First-principles data

When [Pd(C₃H₃O₄)(H₂O)₃]+ in water (square planar, singlet, ligand bound by 1 carboxyl O, protonated at carboxyl O; ligand, in any protonation state: malonate) is calculated with ωB97M-V/SMD//B3LYP-D4 with no outer waters, the Wiberg bond order between palladium and the coordinated carboxyl oxygen is 0.41, the lowest Pd–OH2 Wiberg bond index is 0.29 and the maximum Pd–OH₂ Wiberg bond index is 0.35.